Computed values

r2SCAN+rVV10 run on amorphous Si3N4 with 4.3 NH2 and 4.3 NH per nm², surface N atom (bonded to H and 2 Si, and to Al of the adsorbate; donating an H bond to N; 1.0 Å below the adsorbate-free surface's top heavy atom) beside intact adsorbed AlCl3, coverage 0.86 per nm² (remark: one small patch, and a learned potential made the glass; the surface is metastable, as it has a lower form) finished: interatomic distance between bonded N and H atoms = 1.03 angstrom, shortest N–Si bond length = 1.84 angstrom, longest N–Si bond length = 1.85 angstrom, r(N_surf–Al_ads) = 1.91 angstrom, donated H-bond length (H···N) = 2.40 angstrom